Calculated properties

Formula & Symmetry & System & Theory & Remark & Result \\
\hline
ordered LiTa$_{0.5}$Nb$_{0.5}$O$_3$ & R3 & Ta-on-Nb antisite ($\mathrm{Ta_{Nb}}$) & r2SCAN with HSE06 band edges & further charges may be stable; Its formation energy is below zero at every Fermi level, so either the crystal takes up this defect in bulk, or a competing phase that would limit it isn't listed & (0/4+) charge transition level above the VBM 0.82 eV; (0/4+) charge transition level below the CBM 4.28 eV \\
ZrInCuSe$_3$ & Cmcm & H interstitial defect ($\mathrm{H_{i}}$) & HSE06 & - & (1-/1+) charge transition level above the VBM 0.35 eV; (1-/1+) charge transition level below the CBM 0.44 eV \\
monoclinic Ga$_2$Se$_3$ & - & Se-on-Ga antisite ($\mathrm{Se_{Ga}}$), Wyckoff site 4a, x = 0.03, y = 0.25, z = 0.5 & HSE06 & further charges may be stable & (1+/3+) charge transition level above the VBM 0.37 eV; (1+/3+) charge transition level below the CBM 1.74 eV; (0/1+) charge transition level above the VBM 0.49 eV; (0/1+) charge transition level below the CBM 1.62 eV; (1-/0) charge transition level above the VBM 0.65 eV; (1-/0) charge transition level below the CBM 1.46 eV \\
cassiterite (SnO$_2$) & - & vacancy-Ga pair ($\mathrm{V_{O}}$–$\mathrm{Ga_{Sn}}$) & HSE06 & at or just beyond a band edge in HSE06 & (0/1+) charge transition level above the VBM 2.89 eV; (0/1+) charge transition level below the CBM -0.05 eV \\